First-principles data

When HfTi3Sb2 (Pmc21) is calculated with DFT (r2SCAN), the states at the Fermi level per eV per atom of its element (Hf 5d) is 0.57, the states at the Fermi level per eV per atom of its element (Ti 3d) is 1.04, the states at the Fermi level per eV per atom of its element (Sb 5s) is 0.007 and the states at the Fermi level per eV per atom of its element (Sb 5p) is 0.060.

We ran DFT (r2SCAN) on the Ti-Rh-Al compound Ti₈Rh₇Al₁₅ (Imm2) and found that its states at the Fermi level per eV per atom of its element (Ti 3d) is 1.13, its states at the Fermi level per eV per atom of its element (Rh 4d) is 0.33 and its states at the Fermi level per eV per atom of its element (Al 3p) is 0.22.

When BaMnSb2 (I4/mmm) is calculated with r2SCAN+rVV10, the states at the Fermi level per eV per atom of its element (Ba 5d) is 0.14, the states at the Fermi level per eV per atom of its element (Mn 3d) is 0.011, the states at the Fermi level per eV per atom of its element (Sb 5s) is 0.010 and the states at the Fermi level per eV per atom of its element (Sb 5p) is 0.16.

We ran DFT (r2SCAN) on Y₂Rh₃IrP₄ (yttrium rhodium iridium phosphide) (P-4m2) and found that its states at the Fermi level per eV per atom of its element (Y 4d) is 0.40, its states at the Fermi level per eV per atom of its element (Rh 4d) is 0.37, its states at the Fermi level per eV per atom of its element (Ir 5d) is 0.62 and its states at the Fermi level per eV per atom of its element (P 3p) is 0.22.

When Fe2MnGa (P4/mmm) is calculated with DFT (r2SCAN), the states at the Fermi level per eV per atom of its element (Fe 3d) is 0.65, the states at the Fermi level per eV per atom of its element (Mn 3d) is 0.61, the states at the Fermi level per eV per atom of its element (Ga 4s) is 0.031 and the states at the Fermi level per eV per atom of its element (Ga 4p) is 0.20.

When the Hf-Co-Ir compound Hf₂Co₃Ir (R-3m) is calculated with DFT (r2SCAN), the states at the Fermi level per eV per atom of its element (Hf 5d) is 0.50, the states at the Fermi level per eV per atom of its element (Co 3d) is 0.61 and the states at the Fermi level per eV per atom of its element (Ir 5d) is 0.26.

We ran DFT (r2SCAN) on the Co-Fe-Al compound Co₂FeAl (P4/mmm) and found that its states at the Fermi level per eV per atom of its element (Co 3d) is 0.19, its states at the Fermi level per eV per atom of its element (Fe 3d) is 0.084 and its states at the Fermi level per eV per atom of its element (Al 3p) is 0.16.

When the Mg-Hf-Zr compound Mg₂Hf₃Zr₂ (Cmmm) is calculated with DFT (r2SCAN), the states at the Fermi level per eV per atom of its element (Hf 5d) is 0.86 and the states at the Fermi level per eV per atom of its element (Zr 4d) is 0.82.

When Ba2SrPd4Sb3 (P-4m2) is calculated with r2SCAN+rVV10, the states at the Fermi level per eV per atom of its element (Ba 5d) is 0.42, the states at the Fermi level per eV per atom of its element (Sr 4d) is 0.19, the states at the Fermi level per eV per atom of its element (Pd 4d) is 0.30, the states at the Fermi level per eV per atom of its element (Sb 5s) is 0.038 and the states at the Fermi level per eV per atom of its element (Sb 5p) is 0.53.

When the Sc-Pt-Sn compound ScPt₆Sn (P4/mmm) is calculated with DFT (r2SCAN), the states at the Fermi level per eV per atom of its element (Sc 3d) is 0.10, the states at the Fermi level per eV per atom of its element (Pt 5d) is 0.58, the states at the Fermi level per eV per atom of its element (Sn 5s) is 0.025 and the states at the Fermi level per eV per atom of its element (Sn 5p) is 0.12.

When Cu₅GaSe₆ (copper gallium selenide) (Fmm2) is calculated with DFT (r2SCAN), the states at the Fermi level per eV per atom of its element (Cu 3d) is 0.60, the states at the Fermi level per eV per atom of its element (Ga 4s) is 0.016, the states at the Fermi level per eV per atom of its element (Ga 4p) is 0.060 and the states at the Fermi level per eV per atom of its element (Se 4p) is 0.82.

We ran DFT (r2SCAN) on Mg₄Sc₃Si₈O₂₄ (P2) and found that its states at the Fermi level per eV per atom of its element (Sc 3d) is 2.09, its states at the Fermi level per eV per atom of its element (Si 3p) is 0.012 and its states at the Fermi level per eV per atom of its element (O 2p) is 0.018.

When La₅Ge₅Si₂ (C2/m) is calculated with DFT (r2SCAN), the states at the Fermi level per eV per atom of its element (La 5d) is 0.51, the states at the Fermi level per eV per atom of its element (La 4f) is 0.094, the states at the Fermi level per eV per atom of its element (Ge 4s) is 0.031, the states at the Fermi level per eV per atom of its element (Ge 4p) is 0.27 and the states at the Fermi level per eV per atom of its element (Si 3p) is 0.17.

When antifluorite Rh₂As is calculated with DFT (r2SCAN), the states at the Fermi level per eV per atom of its element (Rh 4d) is 0.39, the states at the Fermi level per eV per atom of its element (As 4s) is 0.033 and the states at the Fermi level per eV per atom of its element (As 4p) is 0.13.

When the Ta-Rh-Cu compound Ta₂RhCu (P4mm) is calculated with DFT (r2SCAN), the states at the Fermi level per eV per atom of its element (Ta 5d) is 0.63, the states at the Fermi level per eV per atom of its element (Rh 4d) is 0.53 and the states at the Fermi level per eV per atom of its element (Cu 3d) is 0.091.

We ran DFT (r2SCAN) on the V-Cr-Ni compound V₆CrNi (Cmmm) and found that its states at the Fermi level per eV per atom of its element (V 3d) is 0.81, its states at the Fermi level per eV per atom of its element (Cr 3d) is 0.62 and its states at the Fermi level per eV per atom of its element (Ni 3d) is 0.71.

We ran DFT (r2SCAN) on the Ca-Y-Zn-Ga compound CaYZnGa (F-43m) and found that its states at the Fermi level per eV per atom of its element (Ca 3d) is 0.42, its states at the Fermi level per eV per atom of its element (Y 4d) is 0.61, its states at the Fermi level per eV per atom of its element (Zn 3d) is 0.005, its states at the Fermi level per eV per atom of its element (Ga 4s) is 0.026 and its states at the Fermi level per eV per atom of its element (Ga 4p) is 0.18.

We ran DFT (r2SCAN) on Y₄PtS₃ (yttrium platinum sulfide) (Cmmm) and found that its states at the Fermi level per eV per atom of its element (Y 4d) is 0.67, its states at the Fermi level per eV per atom of its element (Pt 5d) is 0.10 and its states at the Fermi level per eV per atom of its element (S 3p) is 0.068.

We ran DFT (r2SCAN) on CsCl-type ScPd and found that its states at the Fermi level per eV per atom of its element (Sc 3d) is 0.65 and its states at the Fermi level per eV per atom of its element (Pd 4d) is 0.18.

We ran DFT (r2SCAN) on the Sr-Y-Ag compound SrY₂Ag₂ (P4/mbm) and found that its states at the Fermi level per eV per atom of its element (Sr 4d) is 0.92, its states at the Fermi level per eV per atom of its element (Y 4d) is 1.52 and its states at the Fermi level per eV per atom of its element (Ag 4d) is 0.044.

We ran DFT (r2SCAN) on Sr₃Pt₃Ge (strontium platinum germanide) (C2/m) and found that its states at the Fermi level per eV per atom of its element (Sr 4d) is 0.28, its states at the Fermi level per eV per atom of its element (Pt 5d) is 0.20, its states at the Fermi level per eV per atom of its element (Ge 4s) is 0.054 and its states at the Fermi level per eV per atom of its element (Ge 4p) is 0.54.

When LaWGe₃ (lanthanum tungsten germanide) (P6₃/mmc) is calculated with DFT (r2SCAN), the states at the Fermi level per eV per atom of its element (La 5d) is 0.14, the states at the Fermi level per eV per atom of its element (La 4f) is 0.11, the states at the Fermi level per eV per atom of its element (W 5d) is 0.56, the states at the Fermi level per eV per atom of its element (Ge 4s) is 0.014 and the states at the Fermi level per eV per atom of its element (Ge 4p) is 0.13.

We ran DFT (r2SCAN) on MgPt3Zn2 (Cmmm) and found that its states at the Fermi level per eV per atom of its element (Pt 5d) is 0.17 and its states at the Fermi level per eV per atom of its element (Zn 3d) is 0.008.

When the Pu-Tc-Au compound Pu₂TcAu (P4/mmm) is calculated with DFT (r2SCAN), the states at the Fermi level per eV per atom of its element (Pu 6d) is 0.48, the states at the Fermi level per eV per atom of its element (Pu 5f) is 1.72, the states at the Fermi level per eV per atom of its element (Tc 4d) is 0.31 and the states at the Fermi level per eV per atom of its element (Au 5d) is 0.096.

When TaFe4Pt (F-43m) is calculated with DFT (r2SCAN), the states at the Fermi level per eV per atom of its element (Ta 5d) is 0.44, the states at the Fermi level per eV per atom of its element (Fe 3d) is 0.26 and the states at the Fermi level per eV per atom of its element (Pt 5d) is 0.13.

We ran DFT (r2SCAN) on the Sc-Zr-Ti compound ScZrTi (P-3m1) and found that its states at the Fermi level per eV per atom of its element (Sc 3d) is 0.66, its states at the Fermi level per eV per atom of its element (Zr 4d) is 0.79 and its states at the Fermi level per eV per atom of its element (Ti 3d) is 0.79.

When CoRhAs (cobalt rhodium arsenide) (F-43m) is calculated with DFT (r2SCAN), the states at the Fermi level per eV per atom of its element (Co 3d) is 0.60, the states at the Fermi level per eV per atom of its element (Rh 4d) is 0.30, the states at the Fermi level per eV per atom of its element (As 4s) is 0.028 and the states at the Fermi level per eV per atom of its element (As 4p) is 0.17.

When Mg6PdIn3 (P21/m) is calculated with DFT (r2SCAN), the states at the Fermi level per eV per atom of its element (Pd 4d) is 0.12, the states at the Fermi level per eV per atom of its element (In 5s) is 0.10 and the states at the Fermi level per eV per atom of its element (In 5p) is 0.46.

When the Nb-Rh-Ir compound NbRhIr₄ (Cmmm) is calculated with DFT (r2SCAN), the states at the Fermi level per eV per atom of its element (Nb 4d) is 0.25, the states at the Fermi level per eV per atom of its element (Rh 4d) is 0.54 and the states at the Fermi level per eV per atom of its element (Ir 5d) is 0.66.

We ran DFT (r2SCAN) on the Ba-Au-Al compound Ba₃Au₄Al₂ (C2/m) and found that its states at the Fermi level per eV per atom of its element (Ba 5d) is 0.59, its states at the Fermi level per eV per atom of its element (Au 5d) is 0.059 and its states at the Fermi level per eV per atom of its element (Al 3p) is 0.63.

When the Y-Ni-Rh-In compound Y₃NiRh₂In₃ (P-62m) is calculated with DFT (r2SCAN), the states at the Fermi level per eV per atom of its element (Y 4d) is 0.54, the states at the Fermi level per eV per atom of its element (Ni 3d) is 0.60, the states at the Fermi level per eV per atom of its element (Rh 4d) is 0.35, the states at the Fermi level per eV per atom of its element (In 5s) is 0.030 and the states at the Fermi level per eV per atom of its element (In 5p) is 0.53.

When the Pt-Zn-Sn compound Pt₁₅Zn₄Sn (P4/mmm) is calculated with DFT (r2SCAN), the states at the Fermi level per eV per atom of its element (Pt 5d) is 0.84, the states at the Fermi level per eV per atom of its element (Zn 3d) is 0.019, the states at the Fermi level per eV per atom of its element (Sn 5s) is 0.099 and the states at the Fermi level per eV per atom of its element (Sn 5p) is 0.14.